Formula & Space group & Functional & Result \\
\hline
Sr$_2$Ni$_7$P$_4$ & Pmn2$_1$ & DFT-r2SCAN & number of electrons in occupied 3d states per Ni atom 8.9; barycentre of the filled part of the Ni 3d band referenced to the Fermi energy -2.25 eV; number of electrons in occupied 3p states per P atom 4.1; barycentre of the filled part of the P 3p band referenced to the Fermi energy -4.75 eV \\
LiPdGaF$_6$ & P$\bar{3}$1c & DFT-r2SCAN & number of electrons in occupied 4d states per Pd atom 8.3; occupied Pd 4d band centre relative to the VBM -1.16 eV; number of electrons in occupied 4s states per Ga atom 0.4; occupied Ga 4s band centre relative to the VBM -6.72 eV; number of electrons in occupied 4p states per Ga atom 0.5; occupied Ga 4p band centre relative to the VBM -4.76 eV \\
Sc2RhIrAl4 & Amm2 & DFT-r2SCAN & number of electrons in occupied 3d states per Sc atom 1.7; barycentre of the filled part of the Sc 3d band referenced to the Fermi energy -2.14 eV; number of electrons in occupied 4d states per Rh atom 8.5; barycentre of the filled part of the Rh 4d band referenced to the Fermi energy -2.93 eV; number of electrons in occupied 5d states per Ir atom 8.2; barycentre of the filled part of the Ir 5d band referenced to the Fermi energy -3.12 eV \\
Sc$_6$SiAs$_2$Se$_3$ & C2/m & DFT-r2SCAN & number of electrons in occupied 3d states per Sc atom 1.8; barycentre of the filled part of the Sc 3d band referenced to the Fermi energy -3.10 eV; number of electrons in occupied 3p states per Si atom 3.4; barycentre of the filled part of the Si 3p band referenced to the Fermi energy -2.16 eV; number of electrons in occupied 4s states per As atom 1.6; barycentre of the filled part of the As 4s band referenced to the Fermi energy -11.56 eV \\
BaMgInSn$_2$ & I$\bar{4}$m2 & DFT-r2SCAN & number of electrons in occupied 5p states per Ba atom 6.0; barycentre of the filled part of the Ba 5p band referenced to the Fermi energy -14.21 eV; number of electrons in occupied 5s states per In atom 1.2; barycentre of the filled part of the In 5s band referenced to the Fermi energy -5.99 eV; number of electrons in occupied 5p states per In atom 2.4; barycentre of the filled part of the In 5p band referenced to the Fermi energy -3.41 eV \\
CaMg$_6$Zn$_2$ & P4/mmm & DFT-r2SCAN & number of electrons in occupied 3d states per Zn atom 10; barycentre of the filled part of the Zn 3d band referenced to the Fermi energy -7.40 eV \\
Na$_2$FeS$_2$ & Ibam & DFT-r2SCAN & number of electrons in occupied 3d states per Fe atom 6.4; occupied Fe 3d band centre relative to the VBM -2.96 eV; number of electrons in occupied 3p states per S atom 5.1; occupied S 3p band centre relative to the VBM -3.03 eV \\
TiIr$_3$B$_4$ & P6$_3$/m & DFT-r2SCAN & number of electrons in occupied 3d states per Ti atom 2.8; barycentre of the filled part of the Ti 3d band referenced to the Fermi energy -3.18 eV; number of electrons in occupied 5d states per Ir atom 7.8; barycentre of the filled part of the Ir 5d band referenced to the Fermi energy -4.58 eV; number of electrons in occupied 2p states per B atom 2.5; barycentre of the filled part of the B 2p band referenced to the Fermi energy -5.89 eV \\
PbBi$_4$Te$_7$ & P$\bar{3}$m1 & r²SCAN+rVV10 & number of electrons in occupied 5s states per Te atom 1.9; occupied Te 5s band centre relative to the VBM -10.78 eV; number of electrons in occupied 5p states per Te atom 4.4; occupied Te 5p band centre relative to the VBM -2.27 eV \\
Ni2LaSrAs2 & P-3m1 & DFT-r2SCAN & number of electrons in occupied 5d states per La atom 2.1; number of electrons in occupied 4f states per La atom 0.2; barycentre of the filled part of the La 4f band referenced to the Fermi energy -1.60 eV; number of electrons in occupied 3d states per Ni atom 9.0; barycentre of the filled part of the Ni 3d band referenced to the Fermi energy -1.46 eV; number of electrons in occupied 4s states per As atom 1.6 \\
Ca$_3$AtCl$_5$ & Cmmm & r²SCAN+rVV10 & number of electrons in occupied 6p states per At atom 5.7; occupied At 6p band centre relative to the VBM -0.98 eV; number of electrons in occupied 3p states per Cl atom 5.8; occupied Cl 3p band centre relative to the VBM -2.96 eV \\
C$_9$H$_5$ClFNO$_2$S & P2$_1$/c & r²SCAN+rVV10 & number of electrons in occupied 2p states per F atom 5.3; occupied F 2p band centre relative to the VBM -5.88 eV \\
Ag$_5$NiCl$_{12}$ & C2/m & r²SCAN+U+rVV10 & number of electrons in occupied 4d states per Ag atom 9.5; occupied Ag 4d band centre relative to the VBM -3.25 eV; number of electrons in occupied 3d states per Ni atom 8.3; occupied Ni 3d band centre relative to the VBM -3.54 eV; number of electrons in occupied 3p states per Cl atom 5.4; occupied Cl 3p band centre relative to the VBM -2.57 eV \\
TbMnSi & P4/nmm & DFT-r2SCAN & number of electrons in occupied 5d states per Tb atom 2.2; barycentre of the filled part of the Tb 5d band referenced to the Fermi energy -2.10 eV; number of electrons in occupied 3d states per Mn atom 5.6; barycentre of the filled part of the Mn 3d band referenced to the Fermi energy -3.20 eV; number of electrons in occupied 3p states per Si atom 3.4; barycentre of the filled part of the Si 3p band referenced to the Fermi energy -2.72 eV \\
NiCuGa & Cm & DFT-r2SCAN & number of electrons in occupied 4p states per Ga atom 2.6; barycentre of the filled part of the Ga 4p band referenced to the Fermi energy -4.33 eV \\
La$_2$Au$_2$Ga$_3$ & C2/m & DFT-r2SCAN & number of electrons in occupied 5d states per La atom 2.2; barycentre of the filled part of the La 5d band referenced to the Fermi energy -2.32 eV; number of electrons in occupied 4f states per La atom 0.2; barycentre of the filled part of the La 4f band referenced to the Fermi energy -1.92 eV; number of electrons in occupied 5d states per Au atom 9.5; barycentre of the filled part of the Au 5d band referenced to the Fermi energy -4.95 eV \\